| crystal | symmetry | case | functional | result |
|---|---|---|---|---|
| monoclinic Ti3V2N4 (titanium vanadium nitride) | C2/m | 8 GPa | SOGGA | density of states within about 0.2 eV of the Fermi level 0.280 states/eV per atom |
| trigonal BaYCu2Si2 (barium yttrium copper silicide) | P-3m1 | - | PET-OMat-S (machine-learned potential) | bulk modulus 61 GPa |